Crystal	Space group	Case	Method	Remark	Result
NiIn2	#123	-	SevenNet-0 (machine-learned potential)	-	formation energy -0.15 eV per atom
Sr2AuCuAs2	#187	-	SCAN	-	formation energy -1.01 eV per atom
MgZn5O6	#21	-	r2SCAN meta-GGA	without LO-TO splitting	highest zone-center phonon 583 cm⁻¹
Y3Sc2InN6	#12	uniaxial strain ε = +2.4% along [010]	r2SCAN meta-GGA	without LO-TO splitting	highest zone-center phonon 610 cm⁻¹
AgAuBr2Cl2	P-1	-3% biaxial strain in the (001) plane	r2SCAN+D3(BJ)	-	calculated band gap 0.51 eV
Li4ZrS4	#121	-	optB88-vdW	-	formation energy -1.53 eV per atom
ScGaN2	P2/m	on the lattice of ScAlN2	DFT-LDA	-	calculated band gap 1.11 eV
LuAl	#221	uniaxial strain ε = +0.8% along [001]	SevenNet-l3i5 (machine-learned potential)	without LO-TO splitting	highest zone-center phonon 238 cm⁻¹
ordered In0.5Al0.5P0.25Sb0.25As0.5	#6	-	HSE03+SOC	-	volume 26.4 Å³ per atom
Hf2Ti3ZrN6	P-3m1	-	HSE06 hybrid DFT	doubtful: it includes the strain energy of another functional's geometry	formation energy -1.77 eV per atom
AgZnInS3	#8	cell parameters taken from AgCdInS3	HISS+SOC	-	calculated band gap 1.93 eV
ZrZnCu	#187	-	r2SCAN+rVV10	-	formation energy -0.24 eV per atom
YPdIn	P-62m	-	PET-MAD-S 1.6 (machine-learned potential)	without LO-TO splitting	highest zone-center phonon 164 cm⁻¹
Ta2GeC	R3m	-	HSE06 hybrid DFT	-	volume 14.0 Å³ per atom
LiBiTi2O6	#25	-	DFT (PBEsol)	-	formation energy -2.52 eV per atom
Cu3TaSe4	#215	-	TM	-	formation energy -0.20 eV per atom